Simulation summary

## ZrO2:Ga,V (6.25 and 6.25 cat%, respectively) in the monoclinic P21/c phase, stress-free, one quasi-random Zr28Ga2V2O64 cell
r2SCAN+rVV10 results
Q_Bader(Ga), mean: 2.00 e
Q_Bader(Zr), mean: 2.68 e
Q_Bader(V), mean: 2.36 e
Q_Bader(O), mean: -1.31 e

## Si(100)-(2×1):H with one H per dimer atom, PH3 adsorbed, 1.18 nm² cell, gas at 10 Pa
transition-state theory on ωB97M-V//r2SCAN+rVV10 results
remark: not checked against measurements
log10 of the equilibrium site occupancy (fraction of sites) by the intact molecule at 250 °C, neglecting reactions: -8.1